Calculated properties

- ZrGe2 (010) [Cmcm] covered by TaS2 (0001) [P6_3/mmc]: r2SCAN+rVV10 work of interfacial separation 2.10 J/m², shortest interatomic distance across the interface 2.53 Å, V_CPD 2.42 eV
- Cu2CdGeSe4 (001) [I-42m] covered by Co3O4 (100) [Fd-3m]: r2SCAN+rVV10 work of interfacial separation 1.57 J/m², shortest interatomic distance across the interface 1.85 Å, dipole-induced potential shift at the interface 0.808 eV
- I4/mmm WSi2(101) on P63mc AlN(0001)A, fit 2: r2SCAN+rVV10 (remark: this method failed a lab check: work of separation) work of interfacial separation 2.84 J/m²
- CdF2 (111) [Fm-3m] covered by K (110) [Im-3m], fit 3: r2SCAN+rVV10 (remark: this method failed a lab check: work of separation) work of interfacial separation 1.19 J/m²
- Ca2V2O7 (100) [P-1] covered by RbBr (100) [Fm-3m]: r2SCAN+rVV10 work of interfacial separation 0.622 J/m², shortest interatomic distance across the interface 2.78 Å, dipole-induced potential shift at the interface -0.802 eV
- MgSb2O6 (001) [P4_2/mnm] covered by Pd7Se2 (10-1) [P2_1/c]: r2SCAN+rVV10 (remark: this method failed a lab check: work of separation) work of interfacial separation 1.66 J/m²
- SrWO4 (101) [I4_1/a] covered by Ni3C (01-12) [R-3c]: r2SCAN+rVV10 (remark: this method failed a lab check: work of separation) work of interfacial separation 1.02 J/m²
- ScF3 (110) [Pm-3m] covered by In (101) [I4/mmm]: r2SCAN+rVV10 (remark: this method failed a lab check: work of separation) work of interfacial separation 0.155 J/m²
- In4Sn3O12 (001) [P-1] covered by Pd (111) [Fm-3m]: r2SCAN+rVV10 (remark: this method failed a lab check: work of separation) work of interfacial separation 1.56 J/m²
- Sr3SiO (010) [Pnma] covered by LiCl (100) [Fm-3m]: r2SCAN+rVV10 work of interfacial separation 0.511 J/m², shortest interatomic distance across the interface 1.80 Å, dipole-induced potential shift at the interface -0.695 eV
- CuS (0001) [P6_3/mmc] covered by YB2 (10-11) [P6/mmm]: r2SCAN+rVV10 work of interfacial separation 2.24 J/m², shortest interatomic distance across the interface 1.94 Å
- Nb (110) [Im-3m] covered by Pt (111) [Fm-3m]: r2SCAN+rVV10 work of interfacial separation 5.57 J/m², shortest interatomic distance across the interface 2.52 Å, V_CPD 0.999 eV